With ωB97X-D3(BJ), we obtain for an intermediate of the gas-phase ligand exchange Rh(EtCp)(chd) + AlCl3 → Rh(chd)Cl + Al(EtCp)Cl2 (singlet, with both the old and the new bonds; chd: 1,3-cyclohexadiene) a Rh-C distance (bond that the reaction breaks) of 2.40 Å, a Rh-C Mayer bond order (bond that the reaction breaks) of 0.68, a Al-Cl distance (bond that the reaction breaks) of 2.18 Å, a Al-Cl Mayer bond order (bond that the reaction breaks) of 0.81, a Rh-Cl distance (bond that the reaction forms) of 2.52 Å and a Rh-Cl Mayer bond order (bond that the reaction forms) of 0.41.